Formula; Space group; Case; Method; Result
(110) NiOsSb6 surface; C2/m, No. 12; spin-restricted; r2SCAN+rVV10; surface energy 1.14 J/m2
YAl2Ge2; P-3m1, No. 164; -; r²SCAN; net magnetic moment 0.00 μB/atom
FeCo4Al3; P4/mmm, No. 123; -; r²SCAN; "density 6.81 g/cm³; energy above competing phases 21 meV/atom; cohesive energy 4.73 eV/atom; states at Fermi level 0.23 per eV per atom"
X2-scandium oxyorthosilicate; C2/c, No. 15; Ag_i; r2SCAN, against HSE06's band edges; "defect's donor level, below the conduction-band bottom 1.47 eV; defect's acceptor level, above the valence-band top 4.95 eV; defect's deepest level, from the nearer band edge 1.47 eV"
β-calcium tetraborate; -; -; r²SCAN; "density 3.35 g/cm³; energy above competing phases 6 meV/atom; cohesive energy 6.69 eV/atom"
Ba6Ru3O14; P3; -; r²SCAN; "shear modulus 17 GPa; Young's modulus 45 GPa"
Ta3Al; Pm-3n; (210) surface; r²SCAN; work function 4.28 eV
MoTe6O6F30; P-1, No. 2; -; r2SCAN+D4; bulk modulus 13 GPa